Compound, Space group, System, Functional, Remark, Result
Al3BP4, R3m, -, PET-MAD-S 1.6 (machine-learned potential), -, formation energy per atom -0.47 eV per atom
ordered Sr0.5Ca0.5PdO3, Amm2, -, mBEEF, -, calculated Eg (direct) 1.138 eV
Mg3CuAl3Ge2, P-62m, -, DFT-r2SCAN, -, bulk resistivity at room temperature 21.8 uOhm cm
V2AlZn5, C222, -, HSE12s, -, net magnetization 0.63 Bohr magnetons per atom
NbPd2Al, P4/mmm, at 4 GPa, DFT-PBEsol, -, calculated VBM–CBM gap 0.00 eV
ordered Sn0.5Ge0.5P, I-42d, -, DFT-HSE06, -, V/N 22.5 Å3/atom
Hf2MoAg, P4/mmm, -, DFT-HSE06, -, D(E) averaged from about 0.2 eV below to about 0.2 eV above EF 0.638 states/eV per atom; Fermi velocity averaged over the Fermi surface 4.690 10⁵ m/s
La4PdAg3, P4/mmm, -, MACE-MPA-0 (machine-learned potential), -, formation energy per atom -0.40 eV per atom
Be2Sn2P3Bi, C2, -, LAK, -, mh* (harmonic average over directions) 0.176 m_0
CaSnTi2O6, Amm2, -, PET-OMAD-S (machine-learned potential), -, V/N 12.5 Å3/atom
FeCoSi2, P4/mmm, -, BLYP, -, calculated VBM–CBM gap 0.00 eV
ordered SrMgSi0.25Ge0.75, Pm, -, DFT-r2SCAN, -, largest normal-mode wavenumber at the simulation cell's Brillouin-zone center 266.5 1/cm; ΔH_mix relative to SrMgSi (Pnma) and SrMgGe (Pnma) 0.027 meV/atom
CaHOF, R3m, +1.6% biaxial strain in the (0001) plane, optB88-vdW, -, E_strained − E_unstrained 2.672 meV/atom; average of the two in-plane principal stresses (tension taken as positive) 1.958 GPa
NiAsSe, Pmn21, -, DFT-PBEsol, -, D(E) averaged from about 0.2 eV below to about 0.2 eV above EF 0.535 states/eV per atom
AgHSe, Aem2, +3% biaxial strain in the (100) plane, HSE06+D3(BJ), doubtful: it relaxed to a cell whose proportions differ from the given one's by over 8%, calculated Eg (direct) 2.719 eV; E_strained − E_unstrained 1.513 meV/atom; average of the two in-plane principal stresses (tension taken as positive) 0.365 GPa
HgMn3SeTe3, P3m1, -, PET-OMat-S (machine-learned potential), not the ground state, elastic stiffness c44 11.17 GPa; ν_VRH 0.358; longitudinal wave speed cL in a polycrystal 3.070 km s⁻¹; vt (polycrystal) 1.444 km s⁻¹; Debye temperature (elastic) 153.0 K
Ca2PI, R3m, -, RPA@r2SCAN, -, formation energy per atom -1.59 eV per atom
Sr3CaTa2O9, P-3m1, -, r2SCAN+D3(BJ), -, formation energy per atom -3.33 eV per atom
RuRh2Zn, P4/mmm, -, DFT-PBEsol, -, elastic stiffness c13 185.7 GPa; elastic stiffness c33 314.2 GPa; elastic stiffness c44 154.5 GPa; directionally averaged bare plasma frequency 5.872 eV; Drude ħω_p (ab-plane component) 6.396 eV; free-carrier plasma energy in the c direction 4.650 eV
Ga5PBi3Sb, R3m, -, PET-OMAD-S (machine-learned potential), -, bulk modulus B0 46 GPa
monoclinic Ba2BiTaO6, -, -, MACE-MPA-0 (machine-learned potential), -, V/N 16.3 Å3/atom
HfTiMoZn, F-43m, -, AM05, -, formation energy per atom -0.11 eV per atom
ordered Hg0.2Zn0.8S0.2Te0.8, R3m, -, DFT (LDA), doubtful: it includes the strain energy of another functional's geometry, formation energy per atom -0.36 eV per atom
ferroelectric orthorhombic zirconium dioxide, -, "+1% biaxial strain in the (010) plane, other dimensions held", DFT-r2SCAN, -, average nearest-neighbor distance ⟨dNN⟩ 2.071 Å; shortest O–neighbor distance in the first coordination shell 2.040 Å; distance from oxygen to the furthest atom in its first coordination sphere 2.321 Å